When Cr2 F6 Li1 (No. 163) is calculated with DFT-PBE, the site magnetic moment (max.) is 2.96 μB, the μ_0M_s is 0.80 T, the magnitude of the spin polarization at the Fermi level is 100 % and the E(lowest non-FM order) − E(FM) is 34 meV per magnetic atom.

We ran r2SCAN+rVV10 on Br1 Cl1 Gd1 (No. 160) (remark: the magnetic order is undecided) and found that its site magnetic moment (max.) is 7.30 μB, its μ_0M_s is 1.12 T and its E(lowest non-FM order) − E(FM) is 0.5 meV per magnetic atom.

When Fe1 H3 Y1 (No. 63) is calculated with DFT-PBEsol (remark: the magnetic order is undecided), the site magnetic moment (max.) is 0.68 μB, the μ_0M_s is 0.00 T, the magnitude of the spin polarization at the Fermi level is 0.0 % and the E(lowest non-FM order) − E(FM) is -1 meV per magnetic atom.

When Cs3Fe5O12 (Pm) is calculated with r2SCAN+U, the site magnetic moment (max.) is 3.98 μB, the μ_0M_s is 0.00 T and the E(lowest non-FM order) − E(FM) is -21 meV per magnetic atom.